Computed values

anatase titanium dioxide (I41/amd), titanium vacancy, charge 0, spin 1, about C1 symmetry, nucleus: Ti with 6 O at 1.77 to 2.47 Å, 3.36 Å from the atom with the most spin by r²SCAN on HSE06 geometries (remark: the state is in doubt) -> nuclear quadrupole coupling constant C_Q of ⁴⁷Ti 52.9 MHz, site spin magnetisation (Voronoi-cell integration) 0.004 electrons